Task: estimate the DFT-r2SCAN result for AlZr2Mg in #123.
Answer: formation energy -0.25 eV per atom

Q: What does DFT-HSE06 give for ordered GaAs0.8Sb0.2 in #44 (remark: doubtful: it includes the strain energy of another functional's geometry)?
A: The formation energy is -0.41 eV per atom.

Q: What does DFT-r2SCAN give for CrMg2SO8 in #38?
A: The formation energy is -2.19 eV per atom.

Task: estimate the PET-MAD-S 1.6 (machine-learned potential) result for Ti3Nb2Au in P4/mmm.
Answer: formation energy -0.15 eV per atom

Q: What does DFT-PBEsol give for Al2CaO4 in #11?
A: The formation energy is -3.13 eV per atom.
Experimentally, Al2CaO4 (P21/c) has a formation enthalpy of -556.18 kcal/mol (298 K).

Q: What does DFT-HSE06 give for Y3PS2 in #164 (remark: doubtful: it includes the strain energy of another functional's geometry)?
A: The formation energy is -2.14 eV per atom.

Q: What does SOGGA give for MnV3Ta2 in #166?
A: The formation energy is -0.25 eV per atom.

Q: What does PET-MAD-S 1.6 (machine-learned potential) give for Li3Fr2Cl5 in #12?
A: The formation energy is -2.10 eV per atom.